formula & system & theory & remark & result \\
\hline
Pb (111) on β-YF3-type YF$_3$ (010) & - & r²SCAN+rVV10 with HSE06 band edges & - & n-type barrier height 3.41 eV \\
substitutional As on the Si site at the NiSi(100)/Si(111) interface & 1.3×10¹⁴ atoms/cm² & r2SCAN & a nearly equal site gives another shift; an idealized interface; this method failed its lab check & electron Schottky barrier height 0.26 eV; Schottky barrier height for holes 0.51 eV \\